Calculated properties

Calculations on Se vacancy in Li2ZnSnSe4 (space group Pc) (site 2a at 0.87 0.35 0.75) with HSE06 hybrid DFT (remark: further charges may be stable) yield a transition level above valence band (+2/+1) of 0.74 eV, a transition level below conduction band (+2/+1) of 1.84 eV, a transition level above valence band (+1/0) of 0.85 eV and a transition level below conduction band (+1/0) of 1.72 eV.
With r2SCAN with HSE06 band edges, we obtain for a Zn antisite on the Cu site in tetragonal AlZn<sub>2</sub>CuSe<sub>4</sub> (space group I-42m, No. 121) a transition level above valence band (+1/0) of 2.21 eV and a transition level below conduction band (+1/0) of 0.02 eV.